Simulation summary

H_i near the o-HfO$_{2}$(100)/a-SiO$_{2}$ interface, 4.0 Å from interface 2 on the orthorhombic HfO$_{2}$ side, q = +1: bonded to 1 O, q = -2: bonded to 3 Hf by HSE06 hybrid DFT (remark: one site in one model) -> spin-only total magnetic moment of the supercell, charge state -1 0.00 μB, closest-neighbor bond length of the H atom, to Hf, charge state -1 1.937 Å, net atomic charge on the H atom from IAO population analysis, charge state -1 -0.23 e
O vacancy with added 2 H near the interface of SiO2 on relaxed Si0.5Ge0.5(001), within non-crystalline SiO$_{2}$, 0.0 Å from interface no. 1 by HSE06 hybrid DFT (remark: one site in one model) -> spin-only total magnetic moment of the supercell, charge state 0 0.00 μB